Simulation summary

Calculations on Ti2NbAl2 (Amm2) with r2SCAN yield a ρ_calc of 4.866 g/cm3, an average nearest-neighbor distance of 2.677 Å, an a of 2.759 Å, a lattice parameter b of 4.459 Å, a c of 13.46 Å and a ⟨d⟩ from the Nb site to its 11 NNs of 2.815 Å.
With PBEsol, we obtain for Mg4MnRu3Al4 (Immm, no. 71) a ρ_calc of 4.282 g/cm3, an average nearest-neighbor distance of 2.562 Å, an a of 5.696 Å, a lattice parameter b of 8.230 Å, a c of 9.320 Å and a mean Ru–neighbor distance (10 nearest neighbors) of 2.656 Å.
With r2SCAN, we obtain for Cs3K3BrCl2I3 (Cm, no. 8) a ρ_calc of 3.256 g/cm3, an average nearest-neighbor distance of 3.404 Å, an a of 8.617 Å, a lattice parameter b of 14.92 Å, a c of 8.793 Å and a conventional unit cell angle β of 109.1 deg.
With r2SCAN, we obtain for HfTiSe4 (P21) a ρ_calc of 6.758 g/cm3, an average nearest-neighbor distance of 2.582 Å, an a of 6.307 Å, a lattice parameter b of 6.510 Å, a c of 6.569 Å and a conventional unit cell angle β of 98.92 deg.